- α-cristobalite SiO2(101) surface with 4.9 single silanol groups per nm², O atom (in C2H7HfO3Zn; bonded to H and Hf; accepting an H bond from O) of the adsorbed product of the step Hf-O-H* + ZnEt2 → Hf-O-ZnEt* + C2H6 (earlier: HfCl4 binds at O-H and loses Cl as HCl, then H2O replaces the grafted group's Cl with OH, releasing HCl (three times)), adsorbate coverage of 0.61 per nm²: r2SCAN on r2SCAN+rVV10 geometries (remark: the product may have lower forms) ground-state Bader charge of O -1.34 e, q_Bader(O) with the core hole (hole charge included) -0.78 e, number of electrons gained by the adsorbate on core-hole formation from Bader analysis, which overestimates the charge transfer 0.16
- monoclinic hafnium oxide, Se_O, defect charge +2, O site with CN = 3, host d(O–Hf) = 2.04–2.14 Å: DFT-r2SCAN O Bader charge (mean of 2 atoms, 2.9 Å from defect centre) -1.33 e, q_Bader(O) for one atom 3.0 Å from the defect center -1.35 e, q_Bader(Hf) for one atom 3.2 Å from the defect center 2.61 e, q_Bader(O) for one atom 3.3 Å from the defect center -1.35 e, O Bader charge (mean of 2 atoms, 3.4 Å from defect centre) -1.29 e, q_Bader(O) for one atom 3.8 Å from the defect center -1.34 e